Calculated properties

formula  space group  system  method  result
Al$_{2}$ScN$_{3}$  I$\bar{4}$m2  -1.5% uniaxial strain along [110]  SevenNet-0 (machine-learned potential)  strain energy per atom 0.923 meV/atom; σ$_{uniaxial}$ (tensile > 0) -1.596 GPa
gamma-CuTi  P4/nmm  -3.6% biaxial strain in the (110) plane  SevenNet-0 (machine-learned potential)  strain energy per atom 32.88 meV/atom; half-trace of the in-plane stress tensor (compression negative) -10.97 GPa